r2SCAN on r2SCAN+rVV10 geometries gives a surface Ti atom (bonded to 6 O; 1.5 Å below the adsorbate-free surface's top heavy atom) beside intact adsorbed trisilylamine on (001)-oriented anatase TiO2 after surface hydroxylation (4.7 × 10¹⁴ terminal OH groups/cm²) (coverage 0.78 per nm²) (remark: the real surface's full reconstruction is left out; less sure, as electrons probably drifted into a level that the hole pulls down) a Bader charge of Ti (with the core hole, counting its charge) of 2.12 e.
PBEsol ΔSCF on HSE06 geometries predicts that a Si atom (bonded to 4 N at 1.70 to 1.78 Å; 3.4 Å from the defect's centre; 3.2 Å into the amorphous Si3N4 from the interface at the N face (000-1) of GaN) at an N vacancy (charge +1; 4.0 Å into the amorphous Si3N4 from the interface at the N face (000-1) of GaN) in a stack of Si3N4 on the polar faces of GaN (remark: atoms' shifts narrowly missed their lab check; one small model of the interface; the frozen core made Si's shifts 12% too large in test molecules) has a core-level Si 2p binding-energy shift (relative to the mean line inside the amorphous Si3N4 without the defect) of 0.33 eV, an initial-state part of the Si 2p shift (relative to the mean line inside the amorphous Si3N4 without the defect) of 0.45 eV and a final-state (screening) part of the Si 2p shift (relative to the mean line inside the amorphous Si3N4 without the defect) of -0.12 eV.
r2SCAN gives a Ga atom (with a share of the trapped electrons; neighbours O at 1.85, 1.93 and 1.94 Å; nearest metal Zn at 2.40 Å; 1.7 Å from the defect) at an O vacancy holding one H (charge -1; as H on metal; the missing O was bonded to 1 In, 1 Ga and 1 Zn; nearest metals Ga at 1.7 Å, Zn at 1.7 Å, In at 2.4 Å, Ga at 2.6 Å and In at 2.9 Å) in InGaZnO4 (amorphous) (remark: a learned potential made the glass; it may ionize in a larger cell; metals trap two of the electrons, and in HSE06 such forms are almost never as stable as charge +1) a gain of s electrons in the atom's sphere (relative to the same atom without the defect) of 0.13.
rev-vdW-DF2 gives Al at the coincidence interface of Cu(111) with two sheets of 2H-MoS2 (one solute atom per 1.04 nm², matched at 19:12 surface cells, rotated by 6.6°, MoS2 strained by -0.2% and -0.2%) (remark: not checked against measurements; an idealized interface, with no sites tried inside the MoS2) a segregation energy from a substitutional site in bulk Cu (negative if bound) (most stable site) of 0.07 eV.
rev-vdW-DF2 predicts that Si2Cl6 adsorbed on Si-terminated tetragonal MoSi2(112) precovered with 8.1 CO per nm² (1.24 nm² cell) (remark: the surface itself rearranges; the layer rearranges into a lower form than its reference; an adsorbed state may be short-lived; the layer has a lower arrangement that the search missed; may include a further rebuilding of the surface) has a net Bader charge on the adsorbate of 0.01 e, a work function change on adsorption of -0.16 eV and a highest harmonic wavenumber of the adsorbate of 594 cm-1.
r2SCAN predicts that Ge on Sb's site at the Ga core of the 90° Shockley partial in GaSb (F-43m) (Burgers vector 1/6⟨112⟩, line along ⟨110⟩, glide plane (111), core structure: glide set, with the double-period reconstruction, one defect per 17.3 Å of line) (remark: this method missed its lab check in Si; includes the potential of a charged line, which depends on the cell) has a binding energy to the dislocation (positive if they attract, Fermi level 0.07 eV above the valence band) of -0.18 eV and a binding energy to the dislocation (positive if they attract, Fermi level 0.37 eV above the valence band) of -0.18 eV.
a mean-field microkinetic model on optB88-vdW//rev-vdW-DF2 (worse than guessing on published processes) predicts that thermal ALD of NiAl from the nickel diazadiene precursor Ni(iPr-dad)2, followed by Al(CH3)3 and finally H2, on the Al/Ni termination of NiAl(110) (doses: 10 Pa for 2 s then 100 Pa for 10 s then 100 Pa for 10 s, with 5 s purges, iPr-dad: 1,4-diisopropyl-1,4-diazabutadiene) (remark: this model missed its lab check; the model has no sink for the precursor's carbon, so any that stays limits growth; no growth of NiAl, with solid AlN favoured; that may be false, as this functional puts deposition too far uphill) has a net Al growth per cycle (100 °C) of 0.0075 atoms/nm² and a net Ni growth per cycle (100 °C) of 0.070 atoms/nm².
r2SCAN on HSE06 geometries predicts that B on N's site in BN (F-43m) (charge +1, spin 1/2, about Cs symmetry, nucleus: B with 4 N at 1.55 to 1.57 Å, 4.0 Å from the atom with the most spin, mean of 2 alike) (remark: the ground state is unsure; in a test radical the isotropic part was over 25% off the all-electron value) has an isotropic ¹¹B hyperfine coupling a of 7.12 MHz and an axial ¹¹B hyperfine coupling b (A∥ = a + 2b) of 1.85 MHz.
r2SCAN gives interstitial O near the interface of Al2O3 on cation-terminated In0.5Ga0.5As(001) (0.7 Å into the In0.5Ga0.5As from interface 2, the lower cation-terminated (001) face of In0.5Ga0.5As against Al2O3, bonded to 1 As + 1 In at charge +2, bonded to 1 Al + 1 Ga + 1 In at charge -2) (remark: one site in one model; one charge is only metastable; includes a wider rearrangement of the stack; the defect moves or rebonds away from this site; a charge may be bound only by the small cell; its depth differs with its charge; the same calculation in HSE06 missed its lab check) a transition level above valence band of In0.5Ga0.5As (0/-2) of 0.20 eV.
r2SCAN+rVV10 gives a Pca2_1 ZrO2 (101) slab in vacuum (8 cation layers) (polar axis c, with 3 HCl taken up on each face per 37 Å² cell) (remark: not checked against measurements; includes the effect of the field from its faces' net charge; it may have no barrier to the lower form; only metastable) an energy above the lowest structure found for this film of 113 meV per cation.
r2SCAN+rVV10 on rev-vdW-DF2 geometries gives an ordered monolayer of the phosphonic acid C11H23O3P (R-PO(OH)2 → RPO3H* + ½ H2, R = undec-10-enyl) on (110) face of bare tantalum (remark: this kind of calculation missed its lab check) a packing density with the lowest energy per molecule (out of 3.72, 4.35 and 5.21) of 3.72 molecules/nm².
PBEsol predicts that Co (Fm-3m) (in tension along [100], other stresses relaxed) (remark: past the first instability in PBEsol) has a distance between the Co-Co neighbours that the load stretches most (at 15% tensile strain) of 2.600 Å, a distance between the Co-Co neighbours that the load stretches most (at 17.5% tensile strain) of 2.629 Å, a distance between the Co-Co neighbours that the load stretches most (at 20% tensile strain) of 2.660 Å, a distance between the Co-Co neighbours that the load stretches most (at 22.5% tensile strain) of 2.690 Å, a distance between the Co-Co neighbours that the load stretches most (at 25% tensile strain) of 2.720 Å and a distance between the Co-Co neighbours that the load stretches most (at 27.5% tensile strain) of 2.752 Å.
binary-encounter-Bethe (BEB) theory on G0W0 levels//ωB97X-D3(BJ) predicts that gaseous TiF(NH3) (name: amminefluorotitanium) (remark: not checked against measurements; a ground state's spin is unsure) has a peak total electron-impact ionization cross section of 10.1 Å² and an electron energy at the peak of the ionization cross section of 78 eV.
HSE06 on r2SCAN geometries predicts that an O atom (bonded to 1 In and 3 Zn; to 4 Zn without the defect; 2.59 Å from the defect) at two interstitial H from a split H2 (charge 0; as one H on metal and a hydroxyl; the metals nearest to either H are Zn at 1.6 Å, Zn at 1.7 Å, Zn at 2.5 Å, Zn at 2.5 Å and In at 2.7 Å) in amorphous In-Zn oxide (In:Zn = 1:3) (remark: such values missed their lab check; a learned potential made the glass; includes a lasting rearrangement of the glass) has a quadrupole coupling C_Q of ¹⁷O of 3.06 MHz.
ωB97M-V//ωB97X-D3(BJ) gives the gas-phase dissociation W(CO)4(NMe3)⁺ (rearranged) → W(CO)3(NMe3) + CO⁺ (remark: not checked against measurements; far from the other functionals) a dissociation energy at 0 K of 9.12 eV.
r2SCAN+rVV10 + harmonic transition-state theory on rescaled r2SCAN geometries and vibrations gives I migration by the interstitial mechanism in HfN (Fm-3m) (at rest I takes a site of N and pushes that atom out) (remark: not checked against measurements; the lowest interstitial has a host atom off its site, which may take a high barrier to reach; the small cell strains the interstitial, raising its energy; the small cell strains the saddle, raising its energy; a lower path may have been missed; most of the impurity would be trapped at vacancies, so a measured diffusivity would be lower; reaching this path from the most stable site may cost more) a log10 of the diffusivity in m²/s (100 °C) of -55.6, a log10 of the diffusivity in m²/s (400 °C) of -34.0, a log10 of the diffusivity in m²/s (800 °C) of -24.0, an activation energy of diffusion (Arrhenius slope at 400 °C) of 3.59 eV and a log10 of the diffusion prefactor D0 in m²/s (400 °C) of -7.1.